DFT results

1. MgSO (Imm2): MS1 calculated band gap 1.28 eV
2. ordered Mo0.25W0.75Te2 (No. 8): optB88-vdW calculated band gap 0.00 eV
3. Pb2Hf7O16 (No. 148): SCAN calculated band gap 3.69 eV
4. WMoSeTe3 (P3m1): vdW-DF-cx calculated band gap 0.43 eV
5. W2MoSe3STe2 (P1), P1 order with 38% unlike pairs: evGW0@r2SCAN calculated band gap 1.43 eV
6. CoNi2Zn (No. 123): AM05 calculated band gap 0.00 eV
7. Fe3GeO4 (No. 121), at 1.5 GPa: HSE06 (remark: not the ground state) calculated band gap 0.00 eV
8. Zr2TiPd2Ni2As4 (No. 6), under biaxial strain of +3% in the (001) plane: LDA calculated band gap 0.00 eV
9. fcc Fe (Fm-3m), -1.5% uniaxial strain along [110], other dimensions held: PBEsol+DMFT calculated band gap 0.00 eV; vs experimental value: unstrained Fe (gamma, Fm-3m): band gap 0 eV (metallic, no gap)
10. ZrWS3Se (No. 6), [001] axis strained uniaxially by +1.5%: HSE06 calculated band gap 0.00 eV
11. FeC4O4 (No. 72), [100] axis strained uniaxially by -2%: HSE06 calculated band gap 3.05 eV
12. Hf4SnS9Se (No. 156), at 4 GPa: PBEsol0 calculated band gap 1.69 eV